Computed values

monoclinic Sr2Pd2Zn3 (No. 12), neutral vacancy on the Zn sublattice (VZn) (4-fold site), 28-atom supercell | PBEsol | density of states within about 0.4 eV of the Fermi energy: 0.449 states/eV per atom
triclinic Pt8Al2Si (No. 2) | HSE06 | density of states within about 0.4 eV of the Fermi energy: 0.319 states/eV per atom
hexagonal MgRh6Si4 (No. 187), neutral vacancy on the Rh sublattice (VRh) (5-fold site), 33-atom supercell | PBEsol | density of states within about 0.4 eV of the Fermi energy: 0.372 states/eV per atom
A15 Nb3Sn (No. 223), Co at the Nb position (CoNb), 1 of 24 replaced | HSE06 | density of states within about 0.4 eV of the Fermi energy: 0.746 states/eV per atom
tetragonal Zr5Te4 (No. 87), B at the Te position (BTe), 1 of 12 replaced | vdW-DF-C09 | density of states within about 0.4 eV of the Fermi energy: 0.735 states/eV per atom
tetragonal MgRu2B2 (No. 127), Cu at the Ru position (CuRu), 1 of 12 replaced | PBEsol | density of states within about 0.4 eV of the Fermi energy: 0.337 states/eV per atom
Sr3Pd8Au (C2/m) | PBEsol | density of states within about 0.4 eV of the Fermi energy: 0.649 states/eV per atom
trigonal HfNbSn2S8 (No. 156), Bi at the Sn position (BiSn) (site 2 of 2), 1 of 6 replaced | r²SCAN+D3(BJ) | density of states within about 0.4 eV of the Fermi energy: 0.238 states/eV per atom